Calculated properties

## GaRhO$_3$ (R$\bar{3}$, #148)
r²SCAN results
field gradient Vzz (O): -6.57 ×10²¹ V/m²
field gradient's asymmetry (O): 0.39
quadrupole coupling size (O): 4.07 MHz
highest NQR line (O): 1.18 MHz